When Ag1 Ca6 In2 (P-3m1) is calculated with DFT (r2SCAN), the bulk resistivity times mean free path along the axis where the product is largest is 116 ×10⁻¹⁶ Ω m² and the transport spin polarisation is 19 %.

We ran DFT (r2SCAN) on Al3 Ca2 F1 O6 (P-1) and found that its mean Bader basin volume V_Bader of Ca is 12.2 Å3, its mean Bader basin volume V_Bader of Al is 3.5 Å3, its mean Bader basin volume V_Bader of O is 16.9 Å3 and its mean Bader basin volume V_Bader of F is 13.8 Å3.